Calculated properties

Cs3TlCa2Cl9 [P-3m1] was studied in r2SCAN+rVV10, where its enthalpy of formation equals -2.29 eV per atom.
orthorhombic BaMg10Au2 [Fmmm] was studied in r²SCAN, where its density of states at the Fermi level equals 0.52 per eV per atom.